Simulation summary

Calculations on thermal ALD of Rh on Rh(111) from [RhCl(PF3)2]2, then O3 (doses: 10 Pa for 2 s then 100 Pa for 10 s, with 5 s purges) with a mean-field microkinetic model on r2SCAN+rVV10//rev-vdW-DF2 (worse than guessing on published processes) (remark: this model missed its lab check; the slab's lower magnetic state isn't used; no growth of Rh, with solid RhO2 favoured; that may be false, as this functional puts deposition too far uphill) yield a net Rh atom uptake per ALD cycle at 100 °C of 0.00 atoms/nm², a net Rh atom uptake per ALD cycle at 200 °C of 0.00 atoms/nm², a net Rh atom uptake per ALD cycle at 300 °C of 0.00 atoms/nm² and a net Rh atom uptake per ALD cycle at 400 °C of 0.00 atoms/nm².